Calculated properties

1. aqueous [Sn(HPO4)(OH)3(H2O)2]⁻, octahedral, singlet, ligand bound by 1 phosphoryl O, protonated at phosphoryl O; ligand, in any protonation state: phosphate: B3LYP-D4/C-PCM with no outer waters maximum harmonic vibrational wavenumber 3793 cm⁻¹
2. uncharged aqueous species [Pt(C3H4N2)(OH)4(H2O)], octahedral, singlet, ligand bound by 1 ring N, protonated at ring N; ligand, in any protonation state: pyrazole: B3LYP-D4/C-PCM with no outer waters maximum harmonic vibrational wavenumber 3775 cm⁻¹
3. uncharged aqueous species [RuO2(C6H6O7)(H2O)], trigonal bipyramidal, triplet, ligand bound by 1 alcohol O and 1 carboxyl O, protonated at carboxyl O ×2; ligand, in any protonation state: citrate: B3LYP-D4/C-PCM with no outer waters maximum harmonic vibrational wavenumber 3768 cm⁻¹
4. Au(NO3)2⁻ (aq), linear, singlet, ligand bound by 2 O; ligand, in any protonation state: nitrate: B3LYP-D4/C-PCM with no outer waters maximum harmonic vibrational wavenumber 1520 cm⁻¹